r2SCAN meta-GGA run on InAl5Sb6 in R3 finished: elastic Debye temperature = 274.9 K
DFT (PBEsol) run on Fr₂NaBiH₂F₄ in No. 139 finished: elastic Debye temperature = 193.5 K